Cu(100) (clean) vs. a-SiO₂ (4.1 OH nm⁻²), initial uptake of MoOCl4 with no inhibitor, P_prec = 10 Pa / transition-state theory on r²SCAN+rVV10 (no better than guessing on published processes) (remark: this method missed its lab check on sticking probabilities; first steps on ideal surfaces, not a film's selectivity; one patch of a glass that a learned potential made; the slab has a lower form; this approach missed its lab check on selectivity; uptake on Cu(100) may be too high) / log10 uptake rate on Cu(100) minus log10 uptake rate on SiO₂ at 250 °C: 1.2 / log10 uptake rate on Cu(100) minus log10 uptake rate on SiO₂ at 400 °C: 1.8 / log10 uptake rate on Cu(100) minus log10 uptake rate on SiO₂ at 550 °C: 2.3